Relaxed structures from a DFT study of Zn on Ga's site at the P core of the 30° Shockley partial in GaP (F-43m)

They can include metastable forms and reference structures, such as a clean host or a free molecule. Learned potentials proposed many of the starting structures, and made any amorphous part.

The defect in the dipole's cell (Ga287P288Zn, charge -1), relaxed in r2SCAN:
576
Lattice="20.6184 -18.908 0.9328 19.5518 18.908 -0.8187 0 0 15.4207" pbc="T T T"
P 12.014 9.045 -0.343
Ga 27.621 9.835 -0.276
P 16.533 5.897 -0.175
Ga 25.44 6.674 -0.197
P 18.739 9.033 -0.156
P 25.411 9.03 -0.201
Ga 14.258 9.823 -0.223
Ga 20.967 9.816 -0.15
P 14.286 12.19 -0.198
P 21.068 2.743 -0.067
Ga 16.593 3.54 -0.111
Ga 23.285 3.53 -0.092
P 23.222 5.888 -0.145
Ga 18.763 6.675 -0.144
P 20.969 12.174 -0.117
Ga 16.529 12.971 -0.125
Ga 23.19 12.962 -0.143
P 23.213 15.314 -0.072
Ga 14.628 0.397 0.045
Ga 21.177 0.384 0.045
P 16.593 15.331 -0.042
Ga 18.837 16.133 -0.016
P 12.482 -0.441 0.128
Ga 25.826 -2.746 0.23
Ga 12.486 -2.805 0.271
P 28.168 -6.67 0.389
Ga 10.315 -6.057 0.445
P 10.345 -3.748 0.45
P 30.426 -3.448 0.388
Ga 30.407 -5.835 0.481
P 8.069 -6.736 0.572
Ga 5.861 -2.768 0.68
Ga 32.695 -2.701 0.826
P 5.926 -0.425 0.838
Ga 3.792 0.402 0.923
P 39.644 -0.407 1.062
Ga 37.443 0.395 1.119
P 32.868 -0.355 1.229
P 4.077 2.76 1.165
Ga 6.358 3.524 1.267
P 6.387 5.9 1.325
Ga 33.165 3.603 1.441
P 33.201 5.952 1.476
Ga 8.638 6.661 1.505
P 9.202 -0.582 1.591
P 10.981 2.692 1.633
P 30.953 2.886 1.608
Ga 28.759 6.731 1.61
P 28.743 9.076 1.63
Ga 10.893 9.861 1.559
Ga 13.2 3.527 1.732
P 13.161 5.892 1.659
P 26.559 5.902 1.723
Ga 15.397 6.677 1.738
P 15.386 9.04 1.717
Ga 24.302 9.818 1.736
P 17.721 2.747 1.84
P 24.405 2.747 1.839
Ga 19.945 3.531 1.85
Ga 26.614 3.54 1.776
P 19.884 5.889 1.792
Ga 22.108 6.673 1.783
P 22.08 9.031 1.773
Ga 17.621 9.821 1.769
P 17.638 12.183 1.804
P 24.298 12.172 1.765
Ga 19.869 12.972 1.822
P 28.886 -0.391 1.882
Ga 24.533 0.388 1.937
P 19.922 15.332 1.903
Ga 22.152 16.135 1.885
P 15.648 -0.398 2.031
P 22.321 -0.403 1.973
Ga 11.288 0.353 1.974
Ga 17.857 0.392 1.99
P 18.014 -16.143 2.122
Ga 20.24 -15.348 2.093
P 20.232 -3.544 2.106
Ga 15.772 -2.757 2.13
Ga 22.455 -2.76 2.11
P 20.3 -12.985 2.167
Ga 15.865 -12.183 2.222
Ga 22.534 -12.202 2.181
P 15.868 -9.826 2.244
P 22.552 -9.837 2.205
Ga 24.787 -9.054 2.249
Ga 18.089 -9.045 2.203
P 18.066 -6.686 2.186
P 24.778 -6.689 2.221
Ga 20.29 -5.903 2.172
P 13.568 -3.559 2.218
P 26.972 -3.535 2.199
Ga 29.205 -2.709 2.239
Ga 30.94 0.628 2.241
Ga 13.609 -5.918 2.26
Ga 27.014 -5.897 2.29
Ga 9.187 -2.852 2.287
P 29.28 -9.862 2.393
Ga 11.418 -9.072 2.37
P 11.402 -6.724 2.395
P 31.533 -6.665 2.443
Ga 6.958 -5.936 2.511
P 6.972 -3.593 2.562
Zn 7.224 0.397 2.644
Ga 33.786 -5.91 2.652
P 33.84 -3.547 2.735
Ga 36.106 -2.777 2.827
P 2.743 -0.407 2.863
Ga 0.549 0.399 2.918
P 36.339 -0.418 3.029
Ga 34.147 0.362 3.126
P 7.51 2.701 3.172
P 34.25 2.754 3.326
Ga 32.098 6.722 3.424
Ga 9.746 3.455 3.472
Ga 29.886 3.696 3.547
P 9.782 5.847 3.461
P 29.858 6.019 3.538
P 12.018 9.05 3.513
Ga 12.012 6.671 3.561
Ga 14.259 9.831 3.633
Ga 27.632 9.84 3.575
P 14.345 2.743 3.702
P 27.727 2.758 3.696
Ga 16.581 3.528 3.748
P 16.526 5.889 3.682
P 23.229 5.891 3.708
Ga 18.759 6.672 3.713
Ga 25.446 6.684 3.655
P 18.74 9.033 3.699
P 25.417 9.041 3.653
Ga 20.969 9.82 3.704
P 14.28 12.199 3.66
P 20.981 12.181 3.737
Ga 16.523 12.973 3.734
Ga 23.206 12.975 3.709
Ga 27.801 0.374 3.826
P 21.073 2.745 3.786
Ga 23.288 3.532 3.761
P 16.577 15.334 3.823
P 23.26 15.334 3.782
Ga 18.818 16.132 3.843
P 19.002 -0.402 3.909
P 25.604 -0.404 3.903
Ga 14.463 0.391 3.927
Ga 21.207 0.388 3.891
P 21.339 -16.14 4.014
Ga 23.586 -15.353 4.027
Ga 19.111 -2.759 4.025
P 12.224 -0.416 4.029
Ga 16.906 -15.35 4.066
P 16.964 -12.984 4.133
P 23.646 -12.986 4.11
Ga 19.187 -12.197 4.102
P 19.2 -9.834 4.128
Ga 21.429 -9.051 4.128
P 21.411 -6.689 4.109
Ga 16.952 -5.906 4.115
Ga 23.642 -5.908 4.134
P 16.899 -3.548 4.054
P 23.586 -3.549 4.06
Ga 12.431 -2.768 4.133
Ga 25.816 -2.755 4.093
Ga 25.891 -12.202 4.174
P 25.916 -9.832 4.19
Ga 14.759 -9.05 4.183
P 14.737 -6.696 4.172
P 28.171 -6.665 4.243
P 30.441 -3.443 4.239
P 12.546 -9.844 4.265
Ga 28.16 -9.045 4.294
Ga 10.256 -5.89 4.309
Ga 30.413 -5.832 4.334
P 10.213 -3.503 4.312
P 8.06 -6.716 4.423
Ga 5.934 -2.753 4.545
P 6.18 -0.408 4.634
Ga 32.732 -2.732 4.669
Ga 31.009 0.625 4.722
Ga 3.963 0.384 4.763
P 39.582 -0.407 4.932
Ga 37.384 0.397 5.002
P 4.1 2.758 5.008
P 33.06 -0.412 5.073
Ga 6.366 3.54 5.052
P 6.393 5.908 5.176
Ga 33.187 3.608 5.276
P 33.209 5.956 5.332
Ga 8.643 6.664 5.348
P 30.989 2.87 5.425
Ga 10.894 9.864 5.414
P 10.936 2.678 5.499
P 13.149 5.877 5.518
Ga 28.754 6.739 5.489
P 28.741 9.081 5.492
Ga 13.182 3.505 5.596
Ga 26.606 3.544 5.612
P 19.885 5.888 5.646
P 26.555 5.906 5.578
Ga 15.389 6.668 5.593
Ga 22.109 6.671 5.636
P 15.382 9.033 5.57
P 22.078 9.028 5.628
Ga 17.62 9.817 5.623
Ga 24.299 9.81 5.591
P 24.29 12.164 5.625
P 29.064 -0.34 5.727
P 17.726 2.747 5.691
P 24.398 2.747 5.695
Ga 19.948 3.53 5.702
P 17.639 12.178 5.655
Ga 19.871 12.97 5.672
P 19.926 15.331 5.748
Ga 22.154 16.14 5.722
P 15.667 -0.404 5.825
P 22.299 -0.406 5.843
Ga 17.871 0.391 5.81
Ga 24.502 0.388 5.817
Ga 20.229 -15.346 5.949
P 18 -16.141 5.981
P 20.295 -12.983 6.022
Ga 22.529 -12.195 6.034
P 18.065 -6.686 6.046
Ga 20.288 -5.904 6.03
P 13.572 -3.566 6.038
P 20.229 -3.546 5.967
Ga 15.775 -2.762 5.969
Ga 22.451 -2.762 5.969
Ga 11.161 0.368 6.034
Ga 15.871 -12.18 6.076
P 15.87 -9.824 6.103
P 22.552 -9.831 6.06
Ga 18.09 -9.044 6.061
Ga 24.789 -9.046 6.106
P 24.785 -6.681 6.076
Ga 13.614 -5.923 6.099
Ga 27.024 -5.884 6.144
P 26.995 -3.517 6.051
Ga 29.234 -2.677 6.087
P 29.281 -9.861 6.247
Ga 11.418 -9.075 6.191
P 11.405 -6.728 6.184
P 31.531 -6.663 6.301
Ga 6.952 -5.966 6.377
Ga 9.154 -2.881 6.367
Ga 33.782 -5.907 6.517
P 6.948 -3.624 6.453
P 33.827 -3.543 6.614
Ga 36.089 -2.765 6.694
P 2.757 -0.398 6.655
Ga 0.56 0.402 6.73
Ga 7.051 0.393 6.675
P 36.269 -0.401 6.925
Ga 34.06 0.42 7.048
P 7.455 2.73 7.019
P 9.142 -0.591 7.059
P 34.237 2.786 7.192
Ga 9.745 3.456 7.345
P 9.763 5.845 7.318
Ga 32.09 6.727 7.277
Ga 29.893 3.593 7.382
P 29.874 5.951 7.384
Ga 12.004 6.664 7.416
P 12.014 9.045 7.367
Ga 27.622 9.831 7.433
P 27.709 2.774 7.541
P 16.532 5.896 7.536
Ga 25.44 6.673 7.513
P 25.411 9.029 7.509
Ga 14.258 9.823 7.487
P 14.285 12.19 7.513
Ga 27.878 0.421 7.619
P 14.369 2.742 7.554
P 21.068 2.742 7.643
Ga 16.593 3.539 7.599
Ga 23.285 3.53 7.618
P 23.222 5.888 7.565
Ga 18.763 6.675 7.567
P 18.739 9.034 7.554
Ga 20.967 9.817 7.56
P 20.97 12.176 7.594
Ga 16.528 12.971 7.585
Ga 23.192 12.962 7.565
P 23.212 15.32 7.638
P 25.664 -0.393 7.73
P 16.592 15.331 7.669
Ga 18.835 16.133 7.694
P 12.464 -0.441 7.841
P 18.963 -0.4 7.771
Ga 14.619 0.396 7.758
Ga 21.177 0.384 7.754
P 21.343 -16.139 7.86
Ga 16.906 -15.346 7.928
Ga 23.588 -15.347 7.864
P 16.883 -3.544 7.911
P 23.596 -3.542 7.913
Ga 19.099 -2.757 7.881
Ga 25.827 -2.746 7.94
P 16.963 -12.982 7.991
P 23.646 -12.983 7.958
Ga 19.188 -12.197 7.959
Ga 25.891 -12.205 8.025
P 19.203 -9.834 7.984
P 25.915 -9.834 8.046
Ga 14.748 -9.048 8.038
Ga 21.432 -9.049 7.985
P 14.723 -6.691 8.029
P 21.416 -6.688 7.964
Ga 16.941 -5.903 7.971
Ga 23.647 -5.903 7.988
Ga 12.489 -2.807 7.982
P 12.527 -9.825 8.119
Ga 28.159 -9.049 8.149
P 28.168 -6.668 8.1
P 30.425 -3.448 8.099
Ga 10.315 -6.056 8.156
Ga 30.407 -5.835 8.192
P 10.343 -3.743 8.158
P 8.07 -6.739 8.279
Ga 5.867 -2.788 8.398
Ga 32.694 -2.701 8.537
P 5.906 -0.413 8.548
Ga 3.757 0.419 8.643
P 39.639 -0.406 8.774
Ga 37.439 0.395 8.831
P 32.867 -0.355 8.938
P 4.06 2.77 8.871
Ga 6.333 3.537 8.935
P 6.384 5.903 9.036
Ga 33.165 3.603 9.151
P 33.201 5.952 9.186
Ga 8.638 6.658 9.212
P 9.21 -0.602 9.323
P 10.982 2.695 9.336
P 30.953 2.886 9.319
Ga 28.76 6.729 9.319
P 28.744 9.073 9.34
Ga 10.892 9.858 9.27
Ga 13.208 3.527 9.443
P 13.159 5.891 9.369
P 26.559 5.901 9.433
Ga 15.397 6.676 9.449
P 15.385 9.039 9.428
Ga 24.301 9.813 9.446
P 17.722 2.747 9.55
P 24.405 2.747 9.549
Ga 26.614 3.539 9.486
P 19.883 5.889 9.503
Ga 22.108 6.672 9.493
P 22.08 9.03 9.483
Ga 17.621 9.821 9.48
P 17.637 12.182 9.514
P 24.296 12.169 9.475
Ga 19.869 12.97 9.532
P 28.886 -0.391 9.592
Ga 24.534 0.388 9.646
Ga 19.945 3.53 9.559
P 19.919 15.331 9.614
Ga 22.148 16.131 9.596
P 15.648 -0.4 9.738
P 22.322 -0.403 9.682
Ga 11.301 0.37 9.699
Ga 17.857 0.391 9.699
P 18.012 -16.143 9.833
Ga 20.238 -15.347 9.802
P 20.232 -3.544 9.816
Ga 15.775 -2.759 9.84
Ga 22.456 -2.76 9.82
P 20.298 -12.984 9.878
Ga 15.865 -12.183 9.932
Ga 22.531 -12.2 9.89
P 22.55 -9.836 9.916
Ga 18.089 -9.045 9.913
P 18.067 -6.687 9.896
P 24.777 -6.688 9.933
Ga 20.29 -5.904 9.882
P 13.572 -3.562 9.926
P 26.972 -3.535 9.91
Ga 29.204 -2.709 9.95
P 15.868 -9.827 9.954
Ga 24.786 -9.052 9.962
Ga 13.612 -5.921 9.97
Ga 27.014 -5.897 10.001
Ga 9.19 -2.89 10.012
Ga 30.939 0.628 9.951
P 29.278 -9.865 10.104
Ga 11.42 -9.075 10.078
P 11.405 -6.727 10.103
P 31.532 -6.667 10.154
Ga 6.959 -5.96 10.221
P 6.975 -3.611 10.272
Ga 7.209 0.386 10.35
Ga 33.785 -5.912 10.363
P 33.838 -3.549 10.446
Ga 36.104 -2.778 10.537
P 2.731 -0.409 10.577
Ga 0.535 0.401 10.632
P 36.334 -0.418 10.739
Ga 34.143 0.362 10.836
P 7.498 2.708 10.856
P 34.249 2.754 11.037
Ga 32.098 6.721 11.134
Ga 9.778 3.439 11.194
P 9.773 5.832 11.172
P 29.858 6.019 11.249
P 12.014 9.042 11.224
Ga 29.886 3.696 11.258
Ga 12.009 6.661 11.273
Ga 14.256 9.827 11.344
Ga 27.634 9.834 11.285
P 14.348 2.741 11.412
P 27.726 2.757 11.407
P 16.526 5.889 11.392
P 23.229 5.891 11.419
Ga 18.759 6.672 11.423
Ga 25.447 6.682 11.366
P 18.74 9.033 11.409
P 25.417 9.039 11.363
Ga 20.97 9.819 11.415
P 14.277 12.195 11.371
P 20.981 12.181 11.448
Ga 16.52 12.971 11.445
Ga 23.207 12.971 11.421
Ga 27.8 0.374 11.536
P 21.074 2.745 11.496
Ga 16.584 3.528 11.458
Ga 23.288 3.532 11.471
P 16.575 15.332 11.533
P 23.259 15.334 11.492
P 19.004 -0.402 11.617
P 25.604 -0.404 11.614
Ga 14.471 0.39 11.637
Ga 21.209 0.387 11.6
Ga 18.814 16.13 11.554
P 21.335 -16.139 11.725
Ga 23.578 -15.347 11.741
Ga 19.113 -2.759 11.735
P 12.232 -0.42 11.742
Ga 16.905 -15.349 11.777
P 16.963 -12.984 11.844
P 23.643 -12.983 11.821
Ga 19.186 -12.197 11.813
P 19.199 -9.834 11.839
Ga 21.428 -9.051 11.84
P 21.41 -6.689 11.82
Ga 16.953 -5.907 11.825
Ga 23.641 -5.907 11.845
P 16.9 -3.549 11.764
P 23.586 -3.548 11.771
Ga 12.438 -2.773 11.842
Ga 25.816 -2.755 11.803
Ga 25.887 -12.205 11.888
P 25.916 -9.835 11.902
Ga 14.759 -9.051 11.893
P 14.738 -6.698 11.882
P 30.44 -3.445 11.949
P 12.547 -9.846 11.975
Ga 28.16 -9.048 12.006
P 28.171 -6.667 11.954
Ga 10.262 -5.903 12.02
Ga 30.412 -5.834 12.044
P 10.223 -3.516 12.029
P 8.063 -6.723 12.134
Ga 5.94 -2.789 12.25
P 6.19 -0.425 12.347
Ga 32.731 -2.733 12.38
Ga 31.008 0.625 12.432
Ga 3.944 0.389 12.469
P 39.574 -0.408 12.644
Ga 37.377 0.398 12.712
P 4.094 2.755 12.72
P 33.058 -0.412 12.784
Ga 6.356 3.521 12.792
P 6.395 5.893 12.882
Ga 33.186 3.608 12.987
P 33.209 5.956 13.043
P 30.989 2.87 13.136
Ga 8.644 6.657 13.065
Ga 10.892 9.86 13.125
P 10.942 2.669 13.218
P 13.148 5.874 13.23
Ga 28.754 6.738 13.2
P 28.741 9.081 13.205
Ga 13.188 3.503 13.309
Ga 26.605 3.544 13.323
P 26.555 5.905 13.288
Ga 15.389 6.667 13.304
Ga 22.109 6.67 13.346
P 15.381 9.032 13.281
P 22.078 9.027 13.338
Ga 17.619 9.816 13.334
Ga 24.3 9.809 13.302
P 24.291 12.162 13.337
P 29.063 -0.341 13.438
P 17.728 2.747 13.402
P 24.398 2.747 13.406
Ga 19.95 3.53 13.413
P 19.885 5.888 13.356
P 17.639 12.177 13.365
Ga 19.871 12.969 13.383
Ga 22.154 16.137 13.438
P 15.675 -0.405 13.534
Ga 17.876 0.391 13.519
Ga 24.502 0.388 13.527
P 19.925 15.33 13.457
P 22.299 -0.405 13.554
P 17.999 -16.141 13.692
Ga 20.229 -15.345 13.663
P 20.294 -12.982 13.734
Ga 22.527 -12.195 13.749
Ga 20.288 -5.904 13.741
P 13.575 -3.568 13.75
P 20.228 -3.545 13.678
Ga 15.777 -2.763 13.679
Ga 22.451 -2.761 13.679
Ga 11.169 0.354 13.748
Ga 15.87 -12.18 13.787
P 15.869 -9.824 13.815
P 22.551 -9.831 13.771
Ga 18.09 -9.044 13.772
Ga 24.789 -9.047 13.817
P 18.065 -6.685 13.757
P 24.784 -6.681 13.787
Ga 13.615 -5.925 13.81
P 26.994 -3.518 13.761
Ga 29.233 -2.677 13.798
Ga 11.419 -9.079 13.901
P 11.408 -6.733 13.896
Ga 27.024 -5.885 13.855
P 29.28 -9.867 13.957
P 31.53 -6.666 14.011
Ga 6.954 -5.969 14.087
Ga 9.16 -2.887 14.078
Ga 33.781 -5.909 14.228
P 6.952 -3.63 14.165
P 33.826 -3.545 14.325
Ga 36.089 -2.766 14.405
P 2.757 -0.402 14.363
Ga 0.561 0.401 14.435
Ga 7.075 0.388 14.415
P 36.268 -0.402 14.637
P 7.461 2.725 14.742
P 9.165 -0.603 14.757
Ga 34.059 0.42 14.759
P 34.237 2.786 14.903
P 9.764 5.842 15.032
Ga 32.09 6.728 14.988
Ga 9.752 3.451 15.067
Ga 29.893 3.593 15.093
P 29.873 5.951 15.095
Ga 12.004 6.664 15.129
Ga 27.878 0.421 15.33
P 14.371 2.743 15.266
P 27.709 2.774 15.252
P 25.664 -0.393 15.44
P 18.963 -0.399 15.483
P 21.346 -16.14 15.571
Ga 23.594 -15.354 15.593
Ga 16.906 -15.346 15.64
P 16.882 -3.543 15.623
P 23.595 -3.542 15.623
Ga 19.098 -2.757 15.592
P 16.963 -12.982 15.702
P 23.648 -12.988 15.668
Ga 19.187 -12.196 15.671
Ga 25.894 -12.213 15.739
P 19.203 -9.833 15.695
Ga 14.748 -9.047 15.75
Ga 21.431 -9.05 15.696
P 14.722 -6.69 15.741
P 21.416 -6.688 15.674
Ga 16.94 -5.903 15.682
Ga 23.647 -5.903 15.698
P 12.527 -9.825 15.832
P 25.917 -9.84 15.753
Ga 28.159 -9.05 15.859
